Calculated properties

We ran r²SCAN+rVV10 on H adsorbed on clean Si(111)-2×2 (adatom and rest-atom structure), 3.9 atoms/nm² (1.53 nm² surface cell) (remark: this method missed its lab check on level shifts) and found that its energy of the slab's highest occupied electronic state, with the vacuum level at zero is -4.78 eV and its LUMO energy of the slab with respect to the vacuum level is -3.83 eV.

We ran harmonic transition-state theory on RPBE//rev-vdW-DF2 on MoO₂Br₂(ads) → MoO₂Br(ads) + Br(ads) on Mo(110) at an O precoverage of 6.2 nm⁻² (surface cell area 1.12 nm²) (remark: the layer rearranges into a higher form than its reference, and a lower one may exist; may be too fast, as any rise to the separated fragments isn't counted) and found that its log10 of the reactive sticking coefficient at 300 °C, neglecting site blocking by the layer is 0.0.

We ran r²SCAN-D4//ωB97X-D3(BJ) on an intermediate of the gas-phase ligand exchange NiCp2 + Al(CH3)3 → Ni(CH3)Cp + Al(CH3)2Cp (triplet, both the breaking and the forming bonds present) (remark: not checked against measurements) and found that its relative enthalpy at 298 K (vs. separated reactants) is 6.1 kJ mol⁻¹.

When the gas-phase dissociative electron attachment e⁻ + RhCp(C2H4) → Rh(C2H4)⁻ + Cp is calculated with B2GP-PLYP-D3(BJ)//ωB97X-D3(BJ) (remark: not checked against measurements), the thermochemical threshold at 0 K is 3.21 eV.

When gaseous PH2(NMe2)⁺ (doublet, cation of: (dimethylamino)phosphine) is calculated with ωB97X-D3(BJ), the distance from central P to ligand H is 1.407 Å, the internuclear separation R(P–N) is 1.668 Å, the θ(H–P–H) is 104 degrees and the θ(H–P–N) is 102 degrees.

We ran r²SCAN+rVV10//rev-vdW-DF2 on NbBr₄* on Si-terminated NbSi₂(10-12) (remark: the same calculation in rev-vdW-DF2 missed its lab check) and found that its E_ads (negative if bound) is -3.32 eV and its ΔEf (vs. Nb(s), HBr(g), H₂(g)) is -6.28 eV.

We ran r²SCAN on r²SCAN+rVV10 geometries on adsorbed atomic O on adsorbate-free Ir(111) (θ = 0.98 nm⁻²) and found that its electron work function (EWF) with adsorbate is 5.63 eV.

When Si–O bond cleavage in Si(OSiH₃)F₂-OSiH₃ (a cluster model of SiO₂) by HF in aqueous solution (explicit solvation by 4 further H2O, 1 mol dm⁻³ etchant, by an associative mechanism) is calculated with PBE0-D3(BJ)/SMD//B3LYP-D4 (remark: this method missed its lab check), the largest free energy barrier at 25 °C measured from the reactants or any preceding minimum is 53.1 kJ mol⁻¹ and the log10 of the reaction rate per bond in 1/s from the Eyring equation at 25 °C with 1 M etchant is 3.5.

We ran scalar-relativistic MP2 on the B + Ba system (two neutral atoms in free space) (lowest electronic state found, head-on collision, vs. center-of-mass energy) (remark: not checked against measurements) and found that its distance of closest approach at 1000 eV is 0.4161 Å and its distance of closest approach at 3000 eV is 0.2607 Å.

When an In atom (bonded to 5 O; 2.64 Å from the defect) at interstitial H (charge -1; as a hydroxyl; nearest metals In at 2.5 Å, In at 2.6 Å, In at 2.8 Å, Zn at 2.8 Å and Ga at 3.0 Å) in amorphous In-Ga-Zn-O (In:Ga:Zn = 1:1:2) is calculated with r²SCAN (remark: not checked against measurements; a learned potential made the glass; metals trap two of the electrons, and in HSE06 such forms are almost never as stable as charge +1; includes a lasting rearrangement of the glass; without the cell's charged background, about 0.2 eV higher per unit of positive charge; with the core hole its sign may differ), the initial-state In 1s core-level binding energy shift relative to the In average in the defect-free film is 0.02 eV and the In 1s binding energy shift in the initial-state approximation, relative to the same atom without the defect is 0.35 eV.

When the reaction Ti(CH3)CpCl2* + H* → TiCpCl2* + CH4* on Al-terminated γ-TiAl(110) is calculated with RPBE//rev-vdW-DF2 (remark: this method puts whole depositions too far uphill; may include the slab's own magnetism), the reaction energy with each species adsorbed separately is -1.27 eV.

We ran r²SCAN with HSE06 band edges on a F-for-P substitution (F_P) in c-BP (under the most favourable growth conditions for the dopant, Δμ_F = -3.91 eV and Δμ_P = -0.7 eV relative to the elemental phases) (remark: not checked against measurements) and found that its charge-state +1 formation energy (EF at the VB maximum) is 4.18 eV, its charge-state 0 formation energy (EF at the VB maximum) is 5.02 eV, its charge-state -1 formation energy (EF at the VB maximum) is 6.75 eV and its defect formation energy at mid-gap is 5.02 eV.

We ran LAK on O_i in an Mo(110)/a-Al₂O₃/Mo(110) stack (electrode side of interface 1, 3.3 Å from the interface, 8.9×10¹³ /cm²) (remark: one site in one model; only its sign was checked against measurements) and found that its electron injection barrier shift (positive = EWF increase) is -0.05 eV.

We ran r²SCAN on HSE06 geometries on P on Al's site in wurtzite AlN in P63mc (charge +1, spin 1/2, about Cs symmetry, nucleus: N with 1 P at 1.75 Å and 3 Al at 1.93 to 1.96 Å, 1.75 Å from the atom with the most spin) (remark: this charge is never the stable one; in a test radical the isotropic part was over 25% off the all-electron value) and found that its isotropic hyperfine parameter A_iso of ¹⁴N is 52.0 MHz and its axial part b of the ¹⁴N hyperfine interaction (A∥ = a_iso + 2b) is 3.25 MHz.

When the reaction SiH4(g) → SiH3* + H* (dissociative adsorption; SiH3 goes to the P atom and H to the Ge atom) at the two atoms of one dimer (bare Ge and bare P) on unpassivated, adsorbate-free Ge(001) surface, 2×1 (2.56 nm² surface cell) is calculated with r²SCAN+rVV10 (remark: not checked against measurements), the adsorption energy before reaction, E(adsorbed) − E(separated) is -0.40 eV and the reaction energy with the separated reactants as the zero of energy, to the product is -1.32 eV.

We ran LAK on r²SCAN geometries on an O atom (bonded to 3 In and 1 Ga; 3.00 Å from the defect) at an O vacancy (charge 0; the missing O was bonded to 1 In and 2 Ga; nearest metals Ga at 1.6 Å, In at 1.6 Å, Ga at 2.7 Å, Ga at 3.0 Å and In at 3.2 Å) in indium gallium oxide (amorphous, 1 In per 1 Ga) (remark: such values missed their lab check; a learned potential made the glass) and found that its nuclear quadrupole coupling constant C_Q of ¹⁷O is -2.47 MHz.

We ran B2GP-PLYP-D3(BJ)//ωB97X-D3(BJ) on the gas-phase electron-impact dissociative ionization e + OsCl₄ → OsCl₃⁺ + Cl + 2e (remark: not checked against measurements; a ground state's spin is unsure) and found that its thermochemical threshold at 0 K is 11.44 eV.

We ran PBEsol on zinc blende GaN with Be on 18.8% of the cation sites and compensating vacancies on 6.25% of the N sites (stress-free, one quasi-random Ga39Be9N45 cell) (remark: not checked against measurements) and found that its unit-cell parameter a is 4.436 Å.

When [SiO₂(OH)₂]2- + C₂H₅NO₂ = [SiO(C₂H₃NO₂)(OH)₂]2- + H₂O (aqueous) (ligand, in any protonation state: acetohydroxamate) is calculated with r²SCAN-D4/SMD//B3LYP-D4 with 12 explicit outer waters (remark: not checked against measurements, and ωB97M-V/SMD's mean absolute error on binding constants is 1.8 log units), the log10 equilibrium constant (25 °C) is -1.4.

When amorphous In-Ga-O (In:Ga = 1:2) containing one interstitial H₂ molecule (sites beside voids, averaged) is calculated with HSE06 + transition-state theory with r²SCAN prefactors (remark: a learned potential made the glass; not checked against measurements), the log₁₀(k/s⁻¹) of the lowest-barrier H₂ migration hop at 100 °C, q = 0 is -1.7, the log₁₀(k/s⁻¹) of the lowest-barrier H₂ migration hop at 250 °C, q = 0 is 2.3 and the log₁₀(k/s⁻¹) of the lowest-barrier H₂ migration hop at 400 °C, q = 0 is 4.5.

When Mo-substituted orthorhombic Pca2_1 ZrO₂ (Mo on 6.25% of cation sites) compensated by vacancies on 3.12% of cation sites (stress-free, Zr₂₉Mo₂O₆₄ SQS supercell, one configuration) is calculated with r²SCAN (remark: not checked against measurements), the bulk modulus (Voigt–Reuss–Hill average) is 155 GPa and the Hill-averaged shear modulus is 89 GPa.

When the reaction 27 Mo(s) + MoH2(EtCp)2(g) → 14 Mo2C(s) + 10 H2(g) is calculated with RPBE//rev-vdW-DF2 (remark: this method missed its lab check, putting depositions too far uphill), the reaction energy (electronic) is -3.72 eV, the Gibbs free energy of reaction at 200 °C and 1 bar partial pressure of each gas is -11.09 eV, the Gibbs free energy of reaction at 300 °C and 1 bar partial pressure of each gas is -12.13 eV and the Gibbs free energy of reaction at 400 °C and 1 bar partial pressure of each gas is -13.21 eV.

We ran B2GP-PLYP-D3(BJ)//ωB97X-D3(BJ) on the gas-phase dissociation RhCp(chd) → Rh(chd) + Cp (chd: 1,3-cyclohexadiene) (remark: not checked against measurements) and found that its energy required to break the bond at T = 0 K is 4.97 eV.

We ran HISS on F on O's site in amorphous InGaZnO4 (cooled at 3 K/ps) (remark: a learned potential made the glass; not checked against measurements; some sites trap no further electrons; some of its traps are shallow in r2SCAN, and may ionise in a larger cell) and found that its std. dev. of the charge-state transition level ε(+1/-1) over sites is 0.24 eV.